L21 MnCo2Ge, manganese-site vanadium, 12.5% V doping
functional: PBEsol
DOS near EF (about ±0.4 eV): 0.453 states/eV per atom
spin polarization around the Fermi energy: 46.66 %
total magnetization of the cell: 38 Bohr magnetons
maximum local spin moment: 2.976 Bohr magnetons

ordered W0.8Mo0.2N (No. 187), neutral nitrogen monovacancy (site 3 of 3), supercell of 40 atoms
functional: PBEsol
DOS near EF (about ±0.4 eV): 0.456 states/eV per atom

Ga2AsBi (No. 160), neutral gallium monovacancy (next to 1 As and 3 Bi), supercell of 28 atoms
functional: r²SCAN
DOS near EF (about ±0.4 eV): 0.200 states/eV per atom

ordered Hf0.9Zr0.1 (No. 187)
functional: PBEsol
DOS near EF (about ±0.4 eV): 0.908 states/eV per atom

rock-salt InN (No. 225)
functional: WC
DOS near EF (about ±0.4 eV): 0.049 states/eV per atom

HfTa2NbN4 (P-6m2), W substituting for Hf, 1 in 4
functional: PBEsol
DOS near EF (about ±0.4 eV): 0.244 states/eV per atom

PtCuAl3 (No. 156)
functional: PBEsol
DOS near EF (about ±0.4 eV): 0.216 states/eV per atom

RhCo2Ni (No. 25)
functional: r²SCAN
DOS near EF (about ±0.4 eV): 0.848 states/eV per atom
spin polarization around the Fermi energy: -58.41 %
maximum local spin moment: 2.073 Bohr magnetons

Ti2ZrSSe5 (No. 156)
functional: GFN1-xTB (tight binding)
DOS near EF (about ±0.4 eV): 0.786 states/eV per atom

GeSi3C3Sn (P3m1), neutral C vacancy (next to 1 Si), 32-atom cell
functional: PBE
DOS near EF (about ±0.4 eV): 0.191 states/eV per atom

ThPt2Si2 (No. 71), platinum-site iron, 25% Fe doping, -1.2% biaxial strain in the (100) plane
functional: r²SCAN
DOS near EF (about ±0.4 eV): 0.497 states/eV per atom
spin polarization around the Fermi energy: -4.39 %
total magnetization of the cell: 1.989 Bohr magnetons
maximum local spin moment: 1.994 Bohr magnetons

Ti2HfCN2 (No. 164)
functional: PBE
DOS near EF (about ±0.4 eV): 0.325 states/eV per atom

GaTa4Se8 (F-43m)
functional: LAK
remark: doubtful
DOS near EF (about ±0.4 eV): 0.376 states/eV per atom

RbWN2F (P4/mmm)
functional: PBEsol
DOS near EF (about ±0.4 eV): 0.351 states/eV per atom

SrCuP (No. 194), neutral copper on the phosphorus site, supercell of 24 atoms
functional: r²SCAN
remark: doubtful
DOS near EF (about ±0.4 eV): 0.209 states/eV per atom

TaMoS4 (No. 187)
functional: LDA
DOS near EF (about ±0.4 eV): 0.328 states/eV per atom

B2 IrAl (No. 221)
functional: PBEsol
remark: doubtful
DOS near EF (about ±0.4 eV): 0.257 states/eV per atom

VWMo2Si8 (No. 119), neutral silicon monovacancy (next to 3 Mo, 5 Si and 2 W), supercell of 24 atoms
functional: PBE
DOS near EF (about ±0.4 eV): 0.434 states/eV per atom

YRh2Ge2 (No. 139), germanium-site silicon, 25% Si doping
functional: r²SCAN
DOS near EF (about ±0.4 eV): 0.446 states/eV per atom

MnFe2Pt (No. 25)
functional: PBE
DOS near EF (about ±0.4 eV): 0.917 states/eV per atom
spin polarization around the Fermi energy: -19.72 %
maximum local spin moment: 3.335 Bohr magnetons

WMoCuAl5 (No. 123), copper-site nickel, sublattice concentration 1/4
functional: PBE
remark: doubtful
DOS near EF (about ±0.4 eV): 0.300 states/eV per atom

WAlBi (No. 107)
functional: AM05
DOS near EF (about ±0.4 eV): 0.344 states/eV per atom

ordered Ta0.5Nb0.5S4 (No. 89), sulfur-site selenium, 6.25% Se doping
functional: optB88-vdW
DOS near EF (about ±0.4 eV): 0.240 states/eV per atom

TiS2 (No. 164), neutral titanium monovacancy, supercell of 27 atoms
functional: GFN1-xTB (tight binding)
remark: doubtful: it relaxed to a cell whose proportions differ from the given one's by over 8%
DOS near EF (about ±0.4 eV): 0.641 states/eV per atom

ordered Hf0.25Zr0.5Ti0.25N (No. 160), neutral hafnium monovacancy, supercell of 32 atoms
functional: PBE
DOS near EF (about ±0.4 eV): 0.315 states/eV per atom

TiNbGe2 (No. 38), titanium-site silver, 25% Ag doping
functional: r²SCAN
DOS near EF (about ±0.4 eV): 0.564 states/eV per atom

Y3Au2 (No. 127), neutral hydrogen at an interstitial site, supercell of 30 atoms
functional: r²SCAN
DOS near EF (about ±0.4 eV): 0.971 states/eV per atom

PbCdTe2 (R-3m), In substituting for Pb, 1 in 7
functional: LDA
DOS near EF (about ±0.4 eV): 0.192 states/eV per atom

TaNb2C3 (No. 139), neutral carbon monovacancy (next to 2 Nb and 4 Ta), supercell of 30 atoms
functional: SCAN
DOS near EF (about ±0.4 eV): 0.362 states/eV per atom

Co3NiHfZrSi4 (No. 3)
functional: PBE
DOS near EF (about ±0.4 eV): 0.602 states/eV per atom

BaMg4Si3 (No. 123)
functional: PBE
DOS near EF (about ±0.4 eV): 0.180 states/eV per atom

Ta2Si (No. 140), neutral hydrogen at an interstitial site, supercell of 24 atoms
functional: PBE
DOS near EF (about ±0.4 eV): 0.550 states/eV per atom